a bilayer of GaSe-type Ga2SSe (S-Ga-Ga-Se from the bottom) in AbbA BaaB stacking (sites lettered from the bottom, anions in capitals) was studied in r2SCAN+rVV10 (remark: not checked against measurements), where its electrostatic potential step Δφ across the slab (vacuum above minus below) equals 421.6 mV and its electron transfer from the bottom layer to the top layer equals 0.29 ×10¹² cm⁻².
Ru substituting for Al at the coincidence interface of NiAl(110) with bcc Ta(110) (most stable site, one solute atom per 0.70 nm², matched at 2:3 surface cells, rotated by 0°, Ta strained by 0.1% and 0.1%) was studied in DFT (r2SCAN) (remark: an idealized interface, with no sites tried inside the Ta), where its distance from the Ru solute to the nearest Ta atom equals 2.50 Å, its distance from the Ru solute to the nearest Ni atom equals 2.53 Å, its distance from the Ru solute to the nearest Al atom equals 2.79 Å, its q_Bader of the Ru solute equals -0.86 e and its ruthenium solute atomic volume from Voronoi analysis equals 13.7 Å³.
Within rev-vdW-DF2, N₂H₄* → NH₂NH* + H* on EtCp-precovered Ir(211) (1.6 EtCp/nm²) (1.82 nm² cell) (remark: this method missed its lab check on clean surfaces' barriers; the clean surface's cell may differ in width) is found to have a transition-state energy relative to that on the clean surface, both referenced to the gas phase of 0.35 eV.
Vacancy-mediated germanium diffusion in cubic PtAl₂ in Fm3̄m (on Al's site, paired with a vacancy of Al) was studied in optB86b-vdW on r2SCAN geometries (remark: not checked against measurements), where its solute–vacancy binding enthalpy at 0 K (positive when the pair is bound) equals 0.16 eV.
An Al atom (in AlHO; bonded to O, and to 3 O of the surface) of the adsorbed product of the step (O)2AlMe* + H2O → (O)2Al(OH)* + CH4 (earlier: AlMe3 monomer binds at O-H and loses Me as CH4, then the grafted group loses Me as CH4 to another O-H) on hydroxyl-covered (0001) face of alpha-Al₂O₃ bearing 15.3 bridged OH groups per square nanometre (coverage 0.73 per nm²) was studied in r2SCAN ΔSCF on r2SCAN+rVV10 geometries (remark: not checked against measurements; the product may have lower forms), where its Al 2p3/2 core-level shift vs. Al bonded to 3 C in gas-phase Al(CH3)3 equals -1.72 eV and its ground-state (initial-state) contribution to the Al 2p3/2 binding-energy shift relative to Al bonded to 3 C in gaseous AlMe3 equals -1.04 eV.
Within collision-limit rate theory on PW6B95-D3(BJ)//ωB97X-D3(BJ), the abstraction Al(CH₃)₃(g) + Br(g) → Al(CH₂)(CH₃)₂(g) + HBr(g) (remark: no saddle was found, and the real rate may be far lower; the pair may be trapped as a complex) is found to have a log10 k∞ at 100 °C (upper limit, k∞ in cm³ molecule⁻¹ s⁻¹) of -14.4, a log10 k∞ at 200 °C (upper limit, k∞ in cm³ molecule⁻¹ s⁻¹) of -12.8, a log10 k∞ at 300 °C (upper limit, k∞ in cm³ molecule⁻¹ s⁻¹) of -11.8 and a log10 k∞ at 400 °C (upper limit, k∞ in cm³ molecule⁻¹ s⁻¹) of -11.1.
Fe dopant on the Hf site at the 180° (010) domain wall in orthorhombic Pca2_1 Hf₀.₅Zr₀.₅O₂ (with the tetragonal pattern reversed and the polar layers in register, which is locally Pbca, cations ordered in planes that alternate along c, charge -1, defect at (0, 0, 0) of the non-polar parent's cell, one defect per 53 Å² of wall, wall moving with oxygen crossing the cation plane) was studied in HSE06 on r2SCAN+rVV10 geometries (remark: not checked against measurements; uncorrected for its images' field, which can attract the wall), where its activation energy for the domain wall to step through the defect (easier direction) equals 0.878 eV, its Eb (wall step through the defect, harder direction) equals 0.933 eV, its overall activation energy for the domain wall to cross the defect, easier direction equals 0.941 eV and its overall migration barrier of the domain wall past the defect in the harder direction equals 0.945 eV.
Within RPBE-D3//r2SCAN+rVV10, BCl₃ adsorption on the bare tetragonal-phase SrTiO₃(001) slab, SrO termination (coverage 0.83 per nm², intact) (remark: not checked against measurements; the real surface's reconstruction is left out) is found to have an adsorption energy, defined as E(adsorbate/surface) − E(surface) − E(free adsorbate) of -3.88 eV.
The reaction O-SiH(NMe2)(OH)* + H2O → O-SiH(OH)2* + HNMe2 (co-reactant's ligand exchange; following O-H* + SiH(NMe2)3 → O-SiH(NMe2)2* + HNMe2 and then O-SiH(NMe2)2* + H2O → O-SiH(NMe2)(OH)* + HNMe2; the grafted Si is bonded to one O of the surface) on SiO₂(101) (α-cristobalite, 4.9 single silanols/nm²) (1.63 nm² cell) was studied in rev-vdW-DF2//r2SCAN+rVV10 (remark: r2SCAN+rVV10 missed its lab check on barriers; a higher saddle may lie on the way), where its activation energy from the adsorbed state equals 0.76 eV and its TS energy relative to isolated reactants equals -0.07 eV.
Within LAK on r2SCAN geometries, a Ga atom (bonded to 5 O at 1.88 to 2.00 Å) (the higher in coupling of 2 such) in Ga₂O₃ in the amorphous state (defect-free, quenched sample 5) (remark: such values missed their lab check; a learned potential made the glass; the sign means little, as η is near 1) is found to have a nuclear quadrupole coupling constant C_Q of ⁷¹Ga of 20.7 MHz.
An ordered monolayer of the carboxylic acid C13H10O2 (R-COOH → RCOO* + H*, R = biphenyl-4-yl, H* on a surface anion) on bare GaN(10-10) was studied in r2SCAN+rVV10 on rev-vdW-DF2 geometries (remark: not checked against measurements; a small difference, which magnifies errors), where its differential reaction energy per molecule from 2.43 to 3.04 molecules/nm² (negative = favorable) equals -4.9 eV and its differential reaction energy per molecule from 3.04 to 4.06 molecules/nm² (negative = favorable) equals -3.0 eV.
Within hybrid DFT (HSE06), interstitial H near the interface of amorphous HfO2 on amorphous Al2O3 (1.0 Å into the amorphous Al2O3 from interface 1, bonded to 1 O at charge +1, bonded to 1 Al + 1 Hf at charge -1) (remark: one site in one model; shallow levels aren't counted) is found to have a stable charge state at the VBM of amorphous HfO₂ of 1 e and a stable charge state at the CBM of amorphous HfO₂ of -1 e.
Within r2SCAN ΔSCF, an O atom (neighbours Ga at 1.81 Å (which has 4 O), Zn at 2.06 Å (3 O), In at 2.44 Å (6 O), In at 2.44 Å (6 O); 3.13 Å from the defect) at an O vacancy with one H 2.1 Å away (charge -1; as H on metal; the missing O was bonded to 3 In and 1 Zn; the metals nearest to the vacant site are Zn at 1.7 Å, In at 1.7 Å, In at 2.1 Å, In at 2.6 Å and Zn at 3.6 Å) in amorphous phase of In-Ga-Zn-O with 2:1:2 cation stoichiometry (remark: not checked against measurements; a learned potential made the glass; it may ionize in a larger cell; metals trap two of the electrons, and in HSE06 such forms are almost never as stable as charge +1; without the cell's charged background, about 0.2 eV higher per unit of positive charge) is found to have an O 1s chemical shift in binding energy, referenced to the average of all O sites in the defect-free film of 0.11 eV.
Within DFT (r2SCAN), an O atom (bonded to 2 Ga and 1 Zn; 3.08 Å from the defect) at interstitial H (charge -1; as H on metal; nearest metals In at 1.7 Å, Zn at 2.7 Å, Zn at 2.9 Å, Ga at 3.3 Å and Ga at 3.8 Å) in amorphous In-Ga-Zn oxide (In:Ga:Zn = 2:3:1) (remark: not checked against measurements; a learned potential made the glass; usually not the lowest form at this charge; includes a lasting rearrangement of the glass; without the cell's charged background, about 0.2 eV higher per unit of positive charge; with the core hole its sign may differ) is found to have an O 1s XPS binding energy shift (initial-state approximation) referenced to the mean of all O sites in the defect-free film of 0.46 eV and an initial-state ΔBE(O 1s) vs. the same atom without the defect of -0.07 eV.
Within DFT (PBEsol), Al–Gd co-doped polar o-phase Hf₀.₅Zr₀.₅O₂ (Pca2_1) with Al on 3.12% and Gd on 3.12% of cation sites, compensated by vacancies on 1.56% of O sites (stress-free, one quasi-random Hf15Zr15AlGdO63 cell) (remark: not checked against measurements; 4f levels left out) is found to have a calculated band gap (counting any defect levels) of 3.7 eV.
Within transition-state theory with Eckart tunneling on ωB97M-V//ωB97X-D3(BJ), the gas-phase protolysis Ta(CH3)3ClF + HF → Ta(CH3)3F2 + HCl (remark: this method missed its lab check on rates) is found to have a log10 of the high-pressure-limit rate constant (cm³ molecule⁻¹ s⁻¹) at 100 °C of -16.7, a log10 of the high-pressure-limit rate constant (cm³ molecule⁻¹ s⁻¹) at 200 °C of -16.0, a log10 of the high-pressure-limit rate constant (cm³ molecule⁻¹ s⁻¹) at 300 °C of -15.5 and a log10 of the high-pressure-limit rate constant (cm³ molecule⁻¹ s⁻¹) at 400 °C of -15.1.